Relaxed structures from a DFT study of interstitial Be at the P core of the 90° Shockley partial in InP (F-43m)

They can include metastable forms and reference structures, such as a clean host or a free molecule. Learned potentials proposed many of the starting structures, and made any amorphous part.

The defect in the dipole's cell (BeIn288P288, charge +2, net moment 2 μB), relaxed in r2SCAN:
577
Lattice="20.4103 -20.5032 0.021 22.9027 20.5032 -0.0398 0 0 16.707" pbc="T T T"
P 11.413 -10.691 0.015
P 25.878 -10.651 0.003
In 21.086 -9.825 0.006
In 28.278 -9.803 0.002
P 21.125 -7.268 0.012
P 28.305 -7.253 0.011
In 8.951 -6.402 0.01
In 16.326 -6.408 0.001
In 23.532 -6.403 0.013
In 30.708 -6.422 0.029
P 30.786 -3.857 0.025
P 37.729 -3.938 -0.001
P 8.86 -3.838 0.008
P 16.465 -3.849 -0.001
P 23.657 -3.845 0.017
In 18.912 -2.995 0.009
In 26.058 -2.965 0.021
P 19.294 -0.455 0.011
P 3.59 -0.443 0.017
P 26.424 -0.417 0.014
In 8.176 0.443 0.037
In 21.707 0.438 -0.004
In 28.825 0.505 0.05
P 36.891 2.937 -0.009
P 22.049 2.982 0.003
P 29.332 3 0.006
P 15 3.106 -0.005
In 17.381 3.904 0.006
In 24.47 3.86 0.006
P 31.873 6.321 0.024
P 17.44 6.442 0.009
P 24.588 6.415 0
In 34.294 7.225 -0.016
In 19.834 7.282 0
In 27.008 7.262 0.003
P 12.651 9.815 -0.013
P 19.845 9.831 0
P 27.048 9.823 -0.01
In 15.051 10.635 0.031
In 22.24 10.691 -0.013
In 29.47 10.663 -0.002
P 22.191 13.249 -0.025
P 29.441 13.23 -0.024
In 17.411 14.021 -0.009
In 24.594 14.099 -0.031
In 19.672 17.486 -0.031
In 31.845 3.731 0.098
P 15.022 13.179 0.079
In 33.197 -3.078 0.247
In 14.541 0.599 0.208
P 33.961 -0.605 0.852
In 12.037 0.638 1.433
P 36.022 -0.636 1.735
P 12.741 -3.723 1.946
In 12.668 -6.315 2.036
P 30 -0.49 2.047
P 11.429 3.068 2.01
In 6.754 3.906 2.03
In 13.794 3.972 2.049
In 9.064 7.308 2.04
In 23.254 17.506 2.042
P 22.924 20.058 2.036
P 17.646 -17.506 2.08
In 20.051 -16.642 2.085
P 19.921 -14.091 2.088
P 27.091 -14.057 2.076
In 15.028 -13.272 2.093
In 22.323 -13.234 2.088
P 15.033 -10.692 2.091
P 22.288 -10.681 2.091
P 29.451 -10.662 2.087
In 31.864 -9.885 2.093
In 10.212 -9.789 2.107
In 17.46 -9.831 2.096
In 24.685 -9.816 2.093
P 31.849 -7.351 2.098
P 17.507 -7.264 2.104
P 24.718 -7.263 2.095
P 10.232 -7.199 2.095
In 19.934 -6.412 2.103
In 27.117 -6.414 2.095
P 20.07 -3.852 2.113
P 27.214 -3.858 2.092
P 5.226 -3.833 2.092
In 36.529 -3.147 2.087
In 7.646 -2.961 2.128
In 22.492 -2.976 2.106
In 29.609 -3.033 2.103
In 15.271 -2.949 2.071
P 22.833 -0.429 2.108
In 4.771 0.437 2.11
In 18.226 0.424 2.136
In 25.245 0.464 2.087
In 40.938 0.458 2.051
P 4.401 2.979 2.067
P 18.489 2.974 2.096
P 25.671 2.999 2.095
In 35.549 3.719 2.07
In 20.887 3.85 2.099
In 28.126 3.854 2.114
P 35.505 6.313 2.062
P 20.997 6.405 2.091
P 28.224 6.412 2.096
P 13.843 6.496 2.086
In 30.67 7.219 2.117
In 16.254 7.271 2.097
In 23.398 7.277 2.089
P 16.254 9.811 2.111
P 23.434 9.836 2.079
P 30.703 9.804 2.085
In 18.647 10.66 2.091
In 25.843 10.691 2.077
P 18.604 13.209 2.087
P 25.813 13.253 2.063
In 20.989 14.08 2.07
In 28.227 14.105 2.065
P 20.872 16.635 2.053
In 34.233 -6.534 2.206
P 7.232 -0.41 2.219
P 15.837 -0.449 2.153
P 33.032 2.877 2.234
P 34.173 -3.995 2.371
In 32.333 0.414 2.59
P 12.171 -0.402 3.85
P 39.616 -0.435 4.034
In 37.136 0.433 3.955
In 11.601 -2.911 4.095
In 28.812 0.423 4.096
P 14.9 2.983 4.128
P 36.868 2.971 4.129
P 7.915 3.128 4.147
In 39.305 3.843 4.119
In 10.301 3.98 4.103
P 10.263 6.507 4.128
P 29.504 13.298 4.148
P 24.46 16.641 4.135
In 19.662 17.525 4.118
P 21.243 -17.517 4.174
In 23.631 -16.645 4.176
P 16.283 -14.102 4.173
P 23.512 -14.098 4.178
In 18.702 -13.245 4.175
In 25.9 -13.235 4.176
P 11.419 -10.691 4.189
P 18.679 -10.686 4.178
P 25.857 -10.69 4.181
In 28.25 -9.854 4.178
In 13.831 -9.781 4.171
In 21.091 -9.829 4.18
P 21.138 -7.272 4.183
P 28.248 -7.318 4.184
P 13.857 -7.193 4.154
In 30.661 -6.585 4.191
In 16.307 -6.378 4.19
In 23.543 -6.402 4.183
In 9.025 -6.283 4.185
P 30.635 -4.065 4.171
P 37.729 -3.907 4.181
P 16.416 -3.813 4.204
P 23.676 -3.846 4.184
P 9.053 -3.671 4.185
In 3.956 -3.007 4.176
In 18.883 -2.977 4.199
In 26.08 -2.978 4.181
P 3.576 -0.458 4.164
P 26.413 -0.431 4.166
In 1.173 0.44 4.154
In 14.627 0.425 4.208
In 21.716 0.442 4.225
P 29.339 2.948 4.2
P 22.06 2.987 4.187
In 17.305 3.83 4.174
In 24.477 3.869 4.181
P 31.873 6.344 4.23
P 17.404 6.384 4.182
P 24.6 6.428 4.177
In 19.802 7.247 4.178
In 34.304 7.225 4.156
In 12.664 7.312 4.176
In 27.018 7.289 4.179
P 12.646 9.844 4.18
P 19.833 9.8 4.175
P 27.071 9.854 4.166
In 15.061 10.619 4.204
In 22.227 10.672 4.169
In 29.496 10.714 4.163
P 15.04 13.155 4.242
P 22.187 13.228 4.158
In 17.41 14.042 4.175
In 24.586 14.084 4.152
P 19.293 -0.44 4.266
In 8.271 0.623 4.317
In 31.838 3.764 4.313
In 32.927 -3.126 4.448
P 32.248 -0.638 5.081
In 10.961 0.634 5.802
P 30.194 -0.623 5.985
P 36.18 -0.501 6.082
In 40.843 0.435 6.136
In 29.588 -3.114 6.247
In 36.527 -3.05 6.245
P 4.4 2.991 6.245
P 11.424 3.092 6.197
In 13.843 3.885 6.241
P 35.562 6.402 6.242
In 9.068 7.306 6.227
P 25.809 13.242 6.24
In 20.984 14.091 6.238
In 28.224 14.087 6.234
P 20.857 16.65 6.208
In 23.241 17.519 6.215
P 22.878 20.07 6.181
P 17.617 -17.517 6.25
In 20.031 -16.656 6.26
P 19.909 -14.101 6.267
P 27.091 -14.054 6.274
In 15.076 -13.224 6.262
In 22.313 -13.243 6.269
P 15.054 -10.656 6.255
P 22.281 -10.687 6.272
P 29.453 -10.659 6.268
In 31.859 -9.86 6.295
In 10.214 -9.787 6.274
In 17.481 -9.817 6.266
In 24.678 -9.823 6.268
P 17.529 -7.257 6.264
P 24.71 -7.271 6.274
P 31.849 -7.324 6.304
P 10.229 -7.197 6.273
In 34.248 -6.536 6.342
In 19.954 -6.407 6.272
In 27.11 -6.436 6.276
In 12.665 -6.319 6.262
P 5.218 -3.854 6.256
P 20.098 -3.851 6.272
P 27.192 -3.884 6.277
P 12.728 -3.725 6.263
In 7.633 -2.975 6.255
In 22.523 -2.976 6.278
In 15.233 -2.924 6.308
P 7.073 -0.454 6.295
P 22.912 -0.435 6.289
In 4.677 0.444 6.256
In 18.057 0.436 6.327
In 25.326 0.462 6.278
P 18.462 2.974 6.269
P 25.668 3.005 6.271
In 20.872 3.846 6.267
In 35.647 3.843 6.256
In 6.76 3.909 6.266
In 28.111 3.854 6.258
P 13.832 6.431 6.251
P 20.99 6.403 6.268
P 28.221 6.414 6.266
In 16.238 7.245 6.271
In 23.393 7.272 6.263
In 30.651 7.266 6.287
P 16.251 9.786 6.284
P 23.433 9.83 6.259
P 30.696 9.836 6.259
In 18.643 10.646 6.261
In 25.843 10.681 6.255
P 18.608 13.195 6.252
P 34.212 -3.996 6.424
P 15.585 -0.377 6.419
P 33.227 2.938 6.392
In 33.891 0.461 6.706
P 10.535 -0.472 8.068
In 37.384 0.399 8.14
In 29.109 0.437 8.242
P 21.236 -17.521 8.348
P 13.888 -7.23 8.33
P 37.724 -3.934 8.315
In 3.976 -2.993 8.348
In 11.279 -2.953 8.266
P 39.774 -0.455 8.264
P 26.619 -0.426 8.287
In 1.145 0.431 8.329
In 21.711 0.442 8.348
P 36.893 2.931 8.32
P 7.939 2.999 8.327
P 29.383 2.98 8.317
In 10.282 3.949 8.3
In 39.303 3.853 8.311
P 10.254 6.479 8.311
In 34.309 7.245 8.332
In 12.66 7.279 8.338
P 27.05 9.821 8.347
In 22.238 10.695 8.345
P 29.442 13.232 8.333
P 22.191 13.252 8.332
In 17.409 14.022 8.333
In 24.593 14.102 8.327
P 24.47 16.66 8.305
In 19.665 17.492 8.302
In 23.625 -16.649 8.355
P 16.286 -14.092 8.354
P 23.519 -14.094 8.356
In 18.704 -13.236 8.357
In 25.898 -13.194 8.353
P 11.419 -10.675 8.368
P 18.679 -10.676 8.359
P 25.878 -10.649 8.357
In 13.842 -9.805 8.35
In 21.092 -9.82 8.36
In 28.277 -9.801 8.354
P 21.14 -7.261 8.365
P 28.306 -7.25 8.366
In 8.952 -6.401 8.366
In 16.331 -6.402 8.355
In 23.55 -6.395 8.365
In 30.708 -6.421 8.384
P 30.784 -3.855 8.372
P 8.86 -3.837 8.365
P 16.468 -3.844 8.353
P 23.697 -3.835 8.367
In 18.916 -2.99 8.362
In 26.107 -2.957 8.367
P 3.588 -0.443 8.374
P 19.297 -0.449 8.364
In 8.178 0.442 8.394
P 22.049 2.987 8.357
P 14.998 3.108 8.351
In 31.858 3.804 8.409
In 17.377 3.909 8.363
In 24.47 3.867 8.355
P 17.437 6.447 8.365
P 24.588 6.42 8.355
P 31.878 6.374 8.367
In 19.83 7.287 8.357
In 27.011 7.26 8.357
P 12.648 9.814 8.351
P 19.843 9.835 8.357
In 15.057 10.609 8.37
In 29.47 10.666 8.355
P 15.032 13.147 8.398
In 33.201 -3.116 8.573
In 14.536 0.602 8.568
P 33.989 -0.649 9.085
In 12.035 0.639 9.793
P 36.014 -0.641 10.045
P 12.742 -3.722 10.301
P 17.637 -17.509 10.429
In 20.044 -16.645 10.438
P 19.92 -14.093 10.442
P 27.09 -14.055 10.43
In 15.034 -13.268 10.444
In 22.321 -13.232 10.442
P 15.038 -10.688 10.443
P 22.292 -10.678 10.445
P 29.446 -10.659 10.441
In 17.464 -9.828 10.448
In 24.69 -9.81 10.449
In 12.669 -6.314 10.391
P 5.225 -3.834 10.449
In 36.55 -3.148 10.414
In 22.511 -2.971 10.446
In 15.271 -2.947 10.424
P 30.061 -0.456 10.424
P 22.895 -0.428 10.422
In 40.884 0.448 10.37
In 25.335 0.451 10.354
P 4.401 2.98 10.422
P 25.692 2.993 10.427
P 11.428 3.069 10.366
In 35.56 3.727 10.4
In 28.153 3.82 10.434
In 6.753 3.908 10.385
In 13.793 3.972 10.406
P 35.514 6.319 10.408
P 20.996 6.409 10.446
P 28.236 6.387 10.438
P 13.842 6.497 10.443
In 9.063 7.311 10.395
In 23.397 7.279 10.444
P 23.433 9.837 10.435
P 30.705 9.804 10.443
In 18.641 10.667 10.445
In 25.844 10.689 10.433
P 18.595 13.218 10.438
P 25.812 13.252 10.419
In 20.98 14.087 10.422
In 28.227 14.104 10.422
P 20.856 16.643 10.397
In 23.24 17.51 10.392
P 22.886 20.06 10.376
In 31.854 -9.874 10.454
In 10.214 -9.789 10.463
P 17.514 -7.26 10.456
P 24.73 -7.256 10.451
P 31.84 -7.338 10.464
P 10.233 -7.199 10.451
In 34.252 -6.606 10.53
In 19.941 -6.408 10.453
In 27.129 -6.399 10.452
P 20.086 -3.847 10.46
P 27.251 -3.841 10.453
In 7.645 -2.962 10.484
In 29.655 -3.009 10.469
P 15.839 -0.447 10.506
In 4.769 0.437 10.465
In 18.226 0.428 10.488
P 33.038 2.942 10.532
P 18.488 2.979 10.451
In 20.886 3.854 10.451
In 30.673 7.22 10.476
In 16.253 7.274 10.454
P 16.25 9.814 10.468
P 34.231 -4.087 10.639
P 7.23 -0.41 10.575
In 32.433 0.47 10.738
P 12.174 -0.404 12.207
In 37.104 0.416 12.314
In 11.601 -2.912 12.449
P 39.6 -0.436 12.383
In 28.768 0.441 12.449
P 21.239 -17.517 12.526
In 23.628 -16.643 12.529
P 16.277 -14.112 12.526
P 23.514 -14.095 12.532
In 18.696 -13.251 12.529
In 25.902 -13.227 12.529
P 11.42 -10.7 12.543
P 18.676 -10.691 12.531
P 25.867 -10.679 12.535
In 13.831 -9.785 12.523
In 21.089 -9.833 12.533
In 28.26 -9.831 12.532
P 21.135 -7.275 12.535
P 28.267 -7.289 12.544
P 13.858 -7.196 12.507
In 16.308 -6.379 12.541
In 23.54 -6.404 12.535
In 9.024 -6.286 12.54
P 37.717 -3.898 12.537
P 23.674 -3.848 12.533
P 9.053 -3.673 12.54
In 3.947 -3.006 12.527
In 18.888 -2.976 12.543
In 26.08 -2.982 12.53
P 3.56 -0.458 12.512
P 26.38 -0.432 12.49
In 1.151 0.438 12.494
In 21.747 0.435 12.542
P 14.902 2.982 12.482
P 22.07 2.983 12.53
P 36.847 2.959 12.477
P 7.916 3.13 12.501
In 17.306 3.834 12.53
In 39.29 3.829 12.471
In 24.49 3.855 12.519
In 10.301 3.984 12.457
P 17.403 6.389 12.541
P 24.606 6.416 12.523
P 10.262 6.51 12.482
In 34.307 7.214 12.507
In 12.663 7.316 12.53
In 19.801 7.25 12.533
In 27.026 7.272 12.521
P 12.646 9.849 12.534
P 19.828 9.805 12.529
P 27.074 9.841 12.515
In 22.223 10.675 12.523
In 29.498 10.707 12.522
P 22.179 13.233 12.51
P 29.504 13.292 12.504
In 17.402 14.05 12.529
In 24.579 14.086 12.504
P 24.449 16.643 12.485
In 19.653 17.527 12.471
In 30.672 -6.504 12.555
P 30.701 -3.964 12.567
P 16.42 -3.813 12.553
P 19.315 -0.441 12.603
In 14.63 0.424 12.563
P 29.339 2.95 12.555
P 31.877 6.325 12.586
In 15.062 10.621 12.567
P 15.037 13.155 12.607
In 33.089 -3.188 12.711
In 8.27 0.624 12.671
In 31.846 3.74 12.652
P 33.222 -0.636 12.907
Be 31.494 -0.508 13.846
In 10.961 0.635 14.155
In 40.835 0.431 14.486
P 11.425 3.093 14.549
P 22.874 20.071 14.531
P 17.606 -17.521 14.605
In 20.022 -16.662 14.612
P 19.904 -14.106 14.62
P 27.093 -14.051 14.627
In 15.069 -13.235 14.616
In 22.309 -13.249 14.622
P 15.048 -10.666 14.609
P 22.275 -10.695 14.625
P 29.456 -10.652 14.62
In 10.214 -9.796 14.629
In 17.475 -9.824 14.618
In 24.671 -9.832 14.622
In 31.859 -9.843 14.643
P 17.522 -7.263 14.616
P 24.692 -7.283 14.63
P 10.229 -7.204 14.627
In 27.089 -6.454 14.635
In 19.946 -6.412 14.623
In 12.665 -6.323 14.615
P 5.215 -3.855 14.605
P 20.087 -3.856 14.621
P 27.147 -3.91 14.641
P 12.73 -3.728 14.615
In 29.532 -3.125 14.646
In 7.631 -2.975 14.606
In 22.51 -2.983 14.623
In 36.556 -3.045 14.634
P 29.689 -0.578 14.623
P 7.068 -0.454 14.645
P 36.374 -0.484 14.56
P 22.89 -0.441 14.632
In 4.671 0.444 14.602
In 25.295 0.463 14.617
P 4.399 2.991 14.596
P 18.469 2.971 14.619
P 25.667 3.001 14.622
In 20.88 3.838 14.614
In 35.638 3.825 14.615
In 6.759 3.912 14.619
In 13.844 3.885 14.593
In 28.107 3.856 14.619
P 13.833 6.432 14.602
P 20.994 6.397 14.617
P 28.221 6.413 14.62
P 35.554 6.385 14.6
In 9.068 7.313 14.58
In 16.237 7.253 14.631
In 23.398 7.264 14.61
P 23.433 9.824 14.607
P 30.699 9.817 14.615
In 18.641 10.651 14.616
In 25.843 10.676 14.602
P 18.6 13.201 14.607
P 25.807 13.238 14.589
In 20.979 14.093 14.593
In 28.221 14.087 14.586
P 20.847 16.653 14.566
In 23.233 17.519 14.568
P 31.855 -7.305 14.653
In 34.256 -6.519 14.716
In 15.236 -2.926 14.659
In 18.074 0.431 14.669
In 30.659 7.241 14.65
P 16.247 9.797 14.652
P 34.231 -3.976 14.81
P 15.598 -0.38 14.769
P 33.211 2.891 14.759
In 34.085 0.479 15.116
P 10.533 -0.473 16.418
In 11.28 -2.954 16.617
In 37.49 0.425 16.615
P 21.235 -17.522 16.699
In 23.624 -16.651 16.706
P 16.284 -14.09 16.711
P 23.519 -14.096 16.708
In 18.703 -13.238 16.711
In 25.898 -13.196 16.706
P 18.673 -10.679 16.712
In 13.835 -9.814 16.704
P 13.884 -7.238 16.684
In 3.975 -2.993 16.699
P 39.851 -0.457 16.661
In 1.148 0.43 16.679
P 7.94 3 16.678
In 39.305 3.858 16.671
In 10.283 3.951 16.652
P 10.255 6.481 16.662
In 12.662 7.28 16.687
P 24.47 16.659 16.654
